DFT results

According to r²SCAN, Ga4Ni5Ca2 in No. 69 has a real permittivity ε′ at 633 nm of -6.3 and an ε_2 at 633 nm of 13. According to r²SCAN, Ga3PdRhSc3Ge in No. 174 has a real permittivity ε′ at 633 nm of 2.3 and an ε_2 at 633 nm of 23.